According to r2SCAN+SOC, an ultrathin sheet of Bi1 Cu1 Zn1 (remark: doubtful) has a density of electronic states g(E) within roughly 0.4 eV on either side of the Fermi level of 0.286 states/eV per atom.
At the MACE-MPA-0 (machine-learned potential) level, CoPtNiAl [R3m] shows a stiffness matrix element C44 of 72.18 GPa, a Poisson's ratio from the Hill-averaged bulk and shear moduli of 0.323, a longitudinal sound speed in the polycrystalline material of 5.189 km s⁻¹, a speed of sound (shear waves, polycrystal) of 2.654 km s⁻¹ and a Debye characteristic temperature from elastic data of 374.6 K.
According to BEEF-vdW, a thin (001)-oriented layer of C5 Nb1 Ta4 (~9 Å thick, outermost Ta replaced by Ti) has a work function Φ of 4.14 eV.
According to DFT (PBEsol), a neutral Mg interstitial in Al1 Ca1 Mg1 Zn2 [I4̄m2, No. 119] (25 atoms per supercell) has a density of electronic states g(E) within roughly 0.4 eV on either side of the Fermi level of 0.436 states/eV per atom.
According to TM, a Hg1 Na2 Se4 Sn1(100) slab [I4̄, No. 82] (10.1-Å-thick slab) has a theoretical min. direct gap of 1.873 eV.
According to r2SCAN meta-GGA, an Ag3 Ga1 Mg1 Zn1(001) slab [P2₁/m, No. 11] (8.9-Å-thick slab) has a γ_surf of 0.74 J/m^2.
At the r2SCAN meta-GGA level, an Ag2 In1 Mg8(010) slab [Imm2, No. 44] (14.2-Å-thick slab) shows a γ_surf of 0.80 J/m^2.
At the BEEF-vdW level, Hg2SnGeAs2P2 [C2] shows an average volume per atom of 27.0 Å3/atom.
At the HSE06 hybrid DFT level, a chalcopyrite InGaAs₂(110) slab (6.2-Å-thick slab) shows a theoretical min. direct gap of 1.347 eV. Experimentally, bulk Ga0.5In0.5As (alloy, F-43m) has a band gap of 0.75 eV.
According to r2SCAN meta-GGA, a thin (001)-oriented layer of Ge1 Sr1 (~10 Å thick, outermost Sr replaced by Y) has a work function Φ of 3.14 eV.
At the rVV10 level, a Hg-for-In substitution (6-fold site) in hexagonal ZnIn₂S₄ [P3̄m1, No. 164] (on 1 of 12 sublattice sites) (remark: doubtful: the moment doesn't fit the electron count, so bands are partly filled on this k-mesh) shows a cell spin magnetic moment of 0.740 μB and a highest spin magnetic moment among all atomic sites of 0.102 μB.
At the HSE06 hybrid DFT level, a Ba4 Br5 Sb1(110) slab [C2/m, No. 12] (14.2-Å-thick slab) shows a mean nearest-neighbor separation of 3.227 angstrom, a slab thickness between the outermost nuclei of 13.21 angstrom and a smallest interatomic separation of 3.044 angstrom.